Calculated properties

At the DFT-r2SCAN level, tetragonal LiSr2NTe (P4/mmm) shows a lattice constant a of 5.282 Å, a lattice constant c of 4.280 Å, a density of 4.502 g/cm³ and a mean distance to the nearest neighbour of 2.592 Å.
According to PET-OMat-S (machine-learned potential), tetragonal CaScSb (P4/nmm) has a bulk modulus of 45 GPa.
At the DFT-r2SCAN level, triclinic Cu2ScInS3Te (P1) shows a formation energy of -0.9 eV per atom.
According to DFT-PBEsol, Zr5Si (Cmmm) (on the lattice of Ta5Si) has a density of states within about 0.2 eV of the Fermi level of 1.133 states/eV per atom, a Drude plasma energy (mean over directions) of 4.709 eV and a resistivity times mean free path, ρλ (mean over directions) of 8.303 10⁻¹⁶ Ω m².
According to DFT-PBEsol, rhombohedral Ta2W3Ti2 (R-3m) (lattice fixed to that of Ta2W3Mo2) has a resistivity from phonons at 300 K (in the basal plane) of 28.16 μΩ cm, a resistivity from phonons at 300 K (along c) of 27.84 μΩ cm, an electron-phonon coupling constant λ of 0.870 and an electrons' mean free path at 300 K of 2.700 nm.
At the DFT-r2SCAN level, rhombohedral BaNi3 (R-3m) ([0001] axis strained by +2%, remaining dimensions unchanged) (remark: without LO-TO splitting) shows a highest zone-center phonon of 263 cm⁻¹.
According to DFT-HSE06, cubic Ti2MoNi (Fm-3m) has a density of states within about 0.2 eV of the Fermi level of 0.332 states/eV per atom and a mean Fermi velocity of 4.349 10⁵ m/s.
According to DFT-r2SCAN, hexagonal LiHfNO (P-6m2) has a lattice constant a of 3.607 Å, a lattice constant c of 4.177 Å, a density of 7.600 g/cm³ and a mean distance to the nearest neighbour of 2.083 Å.
According to DFT-r2SCAN, cubic TaMnIrAl (F-43m) (uniaxially strained by +0.75% along [111]) has a volume of 14 Å³ per atom.
At the r2SCAN+D3(BJ) level, tetragonal BaZn3Ga (I4mm) shows a formation energy of -0.3 eV per atom.
At the DFT-r2SCAN level, HfZrGe2Sb2 (Imma) shows a mean distance from Zr to its 9 nearest neighbours of 2.941 Å.
At the DFT-r2SCAN level, tetragonal TiRhAl5 (P4/mmm) shows a density of states within about 0.2 eV of the Fermi level of 0.352 states/eV per atom.